First-principles data

free-standing HfO$_2$ slab (parent phase: tetragonal P42/nmc, orientation: (110), cation layers: 6), hkl in the 3.6 × 3.6 × 5.2 Å cell setting, 1 NH$_3$/26 Å² adsorbed on each face by r2SCAN+rVV10 (remark: not checked against measurements; it may have no barrier to the lower form; the bare film was held to its symmetry; only metastable) → average adsorption energy E$_{ads}$ per NH$_3$ molecule, referenced to the clean slab (negative if favourable) -1.419 eV